Computed values

| crystal | symmetry | case | method | remark | result |
|---|---|---|---|---|---|
| quartz (SiO₂) | P3₂21 | Cr_Si, charge -2, spin 2, about C2 symmetry, nucleus: O with 1 Si at 1.55 Å and 1 Cr at 1.97 Å, 1.97 Å from the atom with the most spin, mean of 2 alike | DD-PBE0 on HSE06 geometries | - | isotropic hyperfine interaction with the oxygen-17 nucleus -0.94 MHz; ¹⁷O axial hyperfine parameter b with A∥ = a + 2b -0.82 MHz; ¹⁷O NQCC -2.43 MHz; local spin population from Voronoi analysis 0.059 electrons |
| baddeleyite-type HfO₂ | - | Sn_Hf, charge +1, spin 1/2, about C1 symmetry, nucleus: O with 1 Sn at 2.16 Å and 2 Hf at 2.17 to 2.24 Å, with the most spin | r²SCAN on HSE06 geometries | in a test radical the isotropic part was over 25% off the all-electron value | isotropic hyperfine interaction with the oxygen-17 nucleus -70.3 MHz; ¹⁷O axial hyperfine parameter b with A∥ = a + 2b -89.2 MHz |